Simulation summary

With r2SCAN, we obtain for ordered Mg0.5Cd0.5Cr2Se4 in F-43m an average QTAIM atomic volume of Mg of 7.0 Å^3, an average QTAIM atomic volume of Cd of 21.6 Å^3, an average QTAIM atomic volume of Cr of 10.9 Å^3 and an average QTAIM atomic volume of Se of 29.9 Å^3.
Calculations on Ni2RuInC in P4/mmm with r2SCAN yield an average QTAIM atomic volume of Ni of 11.1 Å^3, an average QTAIM atomic volume of Ru of 15.0 Å^3, an average QTAIM atomic volume of In of 15.3 Å^3 and an average QTAIM atomic volume of C of 8.1 Å^3.
Calculations on Pb2Cu(OH)2Cl3 in I41/acd with r2SCAN+rVV10 yield an average QTAIM atomic volume of Pb of 23.3 Å^3, an average QTAIM atomic volume of Cu of 13.2 Å^3, an average QTAIM atomic volume of O of 14.1 Å^3, an average QTAIM atomic volume of H of 2.1 Å^3 and an average QTAIM atomic volume of Cl of 28.4 Å^3.
With r2SCAN+rVV10, we obtain for C3N3Cl3 (trichlorotriazine) in C2/c an average QTAIM atomic volume of C of 5.8 Å^3, an average QTAIM atomic volume of N of 15.1 Å^3 and an average QTAIM atomic volume of Cl of 28.9 Å^3.
Calculations on InVSe3 in P21/m with r2SCAN yield an average QTAIM atomic volume of In of 19.9 Å^3, an average QTAIM atomic volume of V of 11.2 Å^3 and an average QTAIM atomic volume of Se of 29.9 Å^3.
Calculations on Dion–Jacobson layered perovskite rubidium calcium tantalate with r2SCAN yield an average QTAIM atomic volume of Rb of 28.2 Å^3, an average QTAIM atomic volume of Ca of 12.3 Å^3, an average QTAIM atomic volume of Ta of 9.2 Å^3 and an average QTAIM atomic volume of O of 15.0 Å^3.
With r2SCAN, we obtain for KNa4Cu3F12 in Im-3 an average QTAIM atomic volume of K of 19.5 Å^3, an average QTAIM atomic volume of Na of 7.6 Å^3, an average QTAIM atomic volume of Cu of 10.6 Å^3 and an average QTAIM atomic volume of F of 14.7 Å^3.
With r2SCAN, we obtain for Mn22FeC6 in Fm-3m an average QTAIM atomic volume of Mn of 10.8 Å^3, an average QTAIM atomic volume of Fe of 11.8 Å^3 and an average QTAIM atomic volume of C of 9.7 Å^3.
Calculations on Ca2PdPt3As4 in P-4m2 with r2SCAN yield an average QTAIM atomic volume of Ca of 13.9 Å^3, an average QTAIM atomic volume of Pd of 19.4 Å^3, an average QTAIM atomic volume of Pt of 23.2 Å^3 and an average QTAIM atomic volume of As of 18.8 Å^3.
Calculations on La6GeBi2Te3 in C2/m with r2SCAN+rVV10 yield an average QTAIM atomic volume of La of 24.8 Å^3, an average QTAIM atomic volume of Ge of 39.1 Å^3, an average QTAIM atomic volume of Bi of 45.3 Å^3 and an average QTAIM atomic volume of Te of 44.1 Å^3.
Calculations on C19H24N4O3 in P1 with r2SCAN+rVV10 yield an average QTAIM atomic volume of C of 8.8 Å^3, an average QTAIM atomic volume of H of 6.3 Å^3, an average QTAIM atomic volume of O of 16.5 Å^3 and an average QTAIM atomic volume of N of 14.9 Å^3.
With r2SCAN, we obtain for Sc2Ni4GaSi3 in P-4m2 an average QTAIM atomic volume of Sc of 11.0 Å^3, an average QTAIM atomic volume of Ni of 14.8 Å^3, an average QTAIM atomic volume of Ga of 13.6 Å^3 and an average QTAIM atomic volume of Si of 14.8 Å^3.